crystal  case  theory  remark  result
hexagonal WSe2 (2H, P63/mmc) with 6.25% O occupancy of the Se site (2.0×10²¹ O atoms/cm³)  layered crystal in bulk form, neutral dopant superlattice, r2SCAN+rVV10 cell parameters of the undoped host, SOC excluded  HSE06 on r2SCAN+rVV10 geometries  not checked against measurements  energy shift upon doping of the lowest component of the split valence band maximum -0.756 eV; spectral weight w of the lowest-lying state split from the VB edge 8 %; energy of the second-lowest VBM-derived level in the doped crystal relative to the undoped VBM 0.165 eV; weight of the second-lowest split VBM level in the spectral function 86 %
InAs (F-43m) with F on 3.12% of the As sites (5.6×10²⁰ cm⁻³)  periodic array of neutral dopants, at the undoped r2SCAN+rVV10 lattice, site symmetry mm2, no spin-orbit coupling  TASK on r2SCAN geometries  not checked against measurements  energy shift upon doping of the lowest component of the split valence band maximum -0.106 eV; spectral weight w of the lowest-lying state split from the VB edge 57 %; energy of the second-lowest VBM-derived level in the doped crystal relative to the undoped VBM -0.003 eV; weight of the second-lowest split VBM level in the spectral function 30 %
InP (F-43m) at a substitutional Hg doping level of 3.1×10²⁰ cm⁻³ (In-site dopant fraction x = 1.56%)  periodic dopant array, charge state q = 0, cell fixed to the undoped r2SCAN+rVV10 lattice, no SOC  DFT (r2SCAN)  not checked against measurements  energy shift upon doping of the lowest component of the split valence band maximum -0.331 eV; spectral weight w of the lowest-lying state split from the VB edge 9 %; energy of the second-lowest VBM-derived level in the doped crystal relative to the undoped VBM 0.079 eV; weight of the second-lowest split VBM level in the spectral function 90 %
I-substituted InGaZnO4 (R3m, 2.78% of the O sublattice, 1.4×10²¹ cm⁻³)  Ga, Zn in separate layers, ordered array of neutral dopants, site adjacent to 1 Ga and 3 Zn atoms, undoped-host r2SCAN cell, SOC off  LAK on r2SCAN geometries  not checked against measurements; the valence band edge is ill-defined  energy shift upon doping of the lowest component of the split valence band maximum -0.335 eV; spectral weight w of the lowest-lying state split from the VB edge 30 %; energy of the second-lowest VBM-derived level in the doped crystal relative to the undoped VBM 0.006 eV; weight of the second-lowest split VBM level in the spectral function 46 %
Sn-substituted InGaZnO4 (R3m, 25% of the Zn sublattice, 3.1×10²¹ cm⁻³)  crystalline, separate Ga and Zn layers, periodic dopants (q = 0, site sym. m), undoped r2SCAN cell, w/o SOC  LAK on r2SCAN geometries  not checked against measurements; the host is distorted throughout the cell; another form is close in energy, and other methods may prefer it  energy shift upon doping of the lowest component of the split valence band maximum -0.724 eV; spectral weight w of the lowest-lying state split from the VB edge 8 %; energy of the second-lowest VBM-derived level in the doped crystal relative to the undoped VBM -0.403 eV; weight of the second-lowest split VBM level in the spectral function 30 %; doping-induced shift of the third-lowest split valence band edge level -0.237 eV; percentage spectral weight of the third-lowest split VBM level 24 %
crystalline Si3Ge (P-4m2) with 7.5×10²⁰ cm⁻³ of Tl impurities at 2.08% Si-site occupancy  ordered alloy, periodic neutral dopants, 2Si+2Ge neighbor site, undoped r2SCAN lattice parameters, site sym. mm2, w/o SOC  LAK on r2SCAN geometries  not checked against measurements; another form is close in energy, and other methods may prefer it  energy shift upon doping of the lowest component of the split valence band maximum -0.668 eV; spectral weight w of the lowest-lying state split from the VB edge 9 %; energy of the second-lowest VBM-derived level in the doped crystal relative to the undoped VBM 0.171 eV; weight of the second-lowest split VBM level in the spectral function 43 %; doping-induced shift of the third-lowest split valence band edge level 0.263 eV; percentage spectral weight of the third-lowest split VBM level 39 %
wurtzite-phase CdSe (P6_3mc) with an Br concentration of 2.4×10²⁰ cm⁻³ (1.39% of the Se sites)  periodic dopant array, charge state q = 0, cell fixed to the undoped r2SCAN+rVV10 lattice, no SOC  LAK on r2SCAN geometries  not checked against measurements  energy shift upon doping of the lowest component of the split valence band maximum -0.250 eV; spectral weight w of the lowest-lying state split from the VB edge 7 %; energy of the second-lowest VBM-derived level in the doped crystal relative to the undoped VBM -0.004 eV; weight of the second-lowest split VBM level in the spectral function 91 %
Zn2SnO4 (P4122) with W on 12.5% of the Zn sites (3.1×10²¹ cm⁻³)  periodic array of neutral dopants, site beside 6 O, at the undoped r2SCAN lattice, site symmetry 2, no spin-orbit coupling  LAK on r2SCAN geometries  not checked against measurements; the valence band edge is ill-defined  doping-induced energy shift of the lowest VBM sublevel, majority spin -0.188 eV; spectral weight carried by the lowest level split from the top of the valence band, for majority spin 24 %; energy shift on doping of the second-lowest component of the split valence band maximum in the majority-spin channel -0.145 eV; VBM spectral weight in the second lowest of its split levels (majority spin) 23 %; ΔE of the third-lowest VBM-derived level on doping, majority spin 0.027 eV; spectral weight of the third-lowest level into which the valence band edge splits, majority spin 25 %